Simulation summary

compound	space group	system	functional	lowest ω_opt(Γ) (< 0 if imaginary) [cm⁻¹]
Li3LaPSb	P3m1	on the lattice of Li3LaPAs	SevenNet-0 (machine-learned potential)	97.48
Ca2TiVO6	P4/mmm, no. 123	-	PET-OMat-S (machine-learned potential)	-184.7
lead selenide (PbSe)	-	freestanding sheet, -2% biaxial strain in its plane	GGA-PBEsol	38.45
Ga3RuC4	Immm, no. 71	-	GGA-PBEsol	83.16
Sr2GaVO6	P4/mmm	-	PET-OMat-S (machine-learned potential)	-332.6
Ge7C	Amm2, no. 38	-	GFN1-xTB (tight binding)	-95.80
LaAuAl3	I4mm, no. 107	at 3 GPa	MACE-MPA-0 (machine-learned potential)	74.07
WO3	Pm-3m	-1.5% biaxial strain in the (001) plane	GGA-PBEsol	-317.7
indium monotelluride (InTe)	-	freestanding sheet	LDA	32.20
luzonite AlGa3As4	P-43m, no. 215	-	GGA-PBEsol	71.60
Mn2STe	P3m1, no. 156	-	MACE-MPA-0 (machine-learned potential)	101.1
HfSSe	P3m1	-	PET-OMAD-S+D3(BJ) (machine-learned potential)	113.0
cadmium sulfide (CdS)	P63mc, no. 186	on the lattice of CdSe	PET-MAD-S 1.6 (machine-learned potential)	53.42
HgSiNAs	P3m1, no. 156	-	GGA-PBE	51.66
Ga2AlP2As	P3m1, no. 156	-	PET-OMat-S (machine-learned potential)	67.26
half-Heusler ZrPdSn	-	-0.75% biaxial strain in the (111) plane	GGA-PBE	169.1
wurtzite CuI	P63mc	+1.6% uniaxial strain along [0001]	GGA-PBE	42.11
ZrPtP2Cl2	Pm	-	PBE+D3(BJ)	-57.99
fluorite-type nickel disilicide	-	+1% uniaxial strain along [111]	GFN1-xTB (tight binding)	174.4
MoSSe	-	sheet, +3% biaxial strain in its plane	GFN1-xTB (tight binding)	165.8
Co4HfTiSi4	Cmmm, no. 65	-	PET-OMat-S (machine-learned potential)	86.78
NbAl2	I4/mmm	-	PET-OMAD-S (machine-learned potential)	242.3
TaMo2N3	P-6m2, no. 187	-	GGA-PBEsol	90.47
AgCuHgI4	P222, no. 16	+1.6% biaxial strain in the (100) plane	GGA-PBE	27.71
PbSrSn2O6	Pmm2, no. 25	-	MACE-MPA-0+D3(BJ) (machine-learned potential)	49.70
alpha-SnO	P4/nmm	+1.6% biaxial strain in the (100) plane	PBE+D3(BJ)	109.2
WSSe	-	sheet, +1.2% biaxial strain in its plane	GGA-PBE	195.9
HgMg2STe2	P3m1, no. 156	-	PET-OMat-S (machine-learned potential)	28.09
CdZnTe2	P3m1, no. 156	+3% biaxial strain in the (0001) plane, other dimensions held	bond-order (force field)	61.46
Ta8Nb2C5	C2/m	-	PET-OMat-S (machine-learned potential)	77.39
MgZnO2	P4/mmm, no. 123	-	MACE-MPA-0 (machine-learned potential)	166.9
zinc metastannate (ZnSnO3)	P2/c, no. 13	-	r²SCAN	47.47